First-principles data

* SiO2/Si(001) rough interface with Al substituted for Si, areal density 0.42 × 10¹⁴ cm⁻²: r2SCAN meta-GGA (remark: a nearly equal site gives another shift; an idealized interface; this method failed its lab check) interfacial segregation energy (Si bulk reference) -0.88 eV
* BeTe (001)/ZrIr3 interface: r2SCAN meta-GGA interface energy E_int 1.00 J/m^2
* Ir3Si/Al2O3 interface: r²SCAN with HSE06 band edges (remark: a learned potential made the glass; doubtful) ΦBp 3.521 eV
* HfNI on HgI2: HSE06 with r²SCAN's spin-orbit shift calculated bandgap of the bottom layer 2.560 eV, calculated bandgap of the top layer 1.367 eV
* ZnSe (001)/TaSn2 interface: r²SCAN with HSE06 band edges (remark: this method failed its lab check) ΦBn 1.15 eV, ΦBp 1.14 eV
* Mo on CdZnTe2(110): r²SCAN with HSE06 band edges (remark: this method failed a lab check: a barrier's change between two contacts on one III–V crystal; this method failed a lab check: a barrier's change between two nitrides or other such compounds on Si or Ge) ΦBn 0.45 eV, ΦBp 1.02 eV
* Bi (01-12) [R-3m]/ZnSiN2 (010) [Pna21] contact: r²SCAN+rVV10 with HSE06 band edges (remark: this method failed a lab check: a barrier's change between two metals on one substrate) ΦBn 2.37 eV, ΦBp 2.51 eV
* HoNiSb (110) [F-43m]/K2O (110) [Fm-3m] stack: r²SCAN+rVV10 work of separation per unit area 1.97 J/m^2, shortest interfacial contact distance 2.11 Å, interface dipole 3.40 eV
* MoSe2 (0001) [P63/mmc] with a ZnAl2Te4 (100) [I-4] overlayer: r²SCAN+rVV10 with HSE06 band edges valence band offset ΔEv (positive if lower in the substrate) -0.79 eV, conduction band offset ΔEc (positive if lower in the substrate) 0.00 eV
* amorphous SiO2/largely crystalline HfO2 carrying 10.9×10¹⁴ cations/cm² of Tl oxide as a layer: r²SCAN with HSE06's opening (remark: a learned potential made the glass; this method failed its lab check) calculated VBM-to-CBM gap of the slab 3.145 eV
* ML WSe2/GaLaO3 interface: r2SCAN meta-GGA (remark: a learned potential made the glass; this method failed its lab check) density ρ of the insulating film 5.607 g/cm^3, optical dielectric constant of the insulator 3.736
* a-SiO2/largely crystalline HfO2 with a mixed MoO_x–BaO_x layer (75% Mo, 25% Ba): r2SCAN meta-GGA (remark: a learned potential made the glass) gate threshold voltage shift -0.727 V, added thickness 4.155 Å, formation energy per cation from the crystalline oxide -0.827 eV
* largely disordered Ti3Cd on amorphous HfO2 with 7 O/nm² between them: r²SCAN with HSE06 band edges (remark: a learned potential made the glass; doubtful) ΦBp 4.354 eV
* Ta (100) [Im-3m]/LuTaO4 (11-1) [P2/c] stack: r²SCAN+rVV10 shortest interfacial contact distance 1.97 Å, interface dipole -0.13 eV
* ZnSe/In0.375Al0.4375Ga0.1875P on Ge(110): HSE06 + spin-orbit coupling valence band offset ΔEv (positive if lower in the second layer) -0.273 eV, calculated bandgap of the first layer 2.319 eV, calculated bandgap of the second layer 2.166 eV
* substitutional Te on the Si site at the Sc3Si5(11-20)/Si(001) interface, areal density 0.56 × 10¹⁴ cm⁻²: r2SCAN meta-GGA (remark: an idealized interface; this method failed its lab check) interfacial segregation energy (Si bulk reference) -2.75 eV, interfacial segregation energy relative to bulk Sc3Si5 -0.36 eV, change in the conduction-band Schottky barrier with dopant segregation (doped − undoped) 0.00 eV